Within r2SCAN, RbVSe2 [I-4m2] is found to have a single-crystal elastic constant C12 of 14.34 GPa, a single-crystal elastic constant C13 of 22.97 GPa, a single-crystal elastic constant C33 of 48.99 GPa, a single-crystal elastic constant C44 of 17.01 GPa, a largest single-site spin moment (m_max) of 2.007 μ_B and a νH of 0.294.

W3TiN4 [P3m1] was studied in PBEsol, where its calculated density equals 11.72 g/cm3, its ⟨dNN⟩ equals 1.950 Å, its unit cell dimension a equals 2.967 Å, its c equals 12.18 Å and its mean distance between the titanium site and the 4 closest atoms equals 1.913 Å.

Within r2SCAN+D3(BJ), ZrTiSnS6 [P3m1] (+2% uniaxial strain along [11-20], other dimensions held) (remark: without LO-TO splitting) is found to have a highest optical phonon frequency at Γ of 368 1/cm.

BaSnSeO6 [P312] was studied in HSE06, where its calculated band gap Eg equals 4.20 eV.

NbW2Mo [F-43m] was studied in PBEsol, where its resistivity ρ at 300 K equals 5.0 micro-ohm cm.

Within DD-PBE0, wurtzite ZnS [P63mc] (+1.5% shear strain between [0001] and [11-20]) is found to have a calculated Eg (direct) of 3.466 eV. In experiments on unstrained ZnS (2H, P63mc), the band gap is 3.91 eV (2 K, gap at Gamma).

Within PET-OMat-S (machine-learned potential), Zn2AgB [R3m] is found to have an average volume per atom of 13.8 Å³/atom.

Within HSE06, HgBe3S2Se2 [Pmm2] (-1.6% biaxial strain in the (001) plane) is found to have a calculated band gap Eg of 2.25 eV.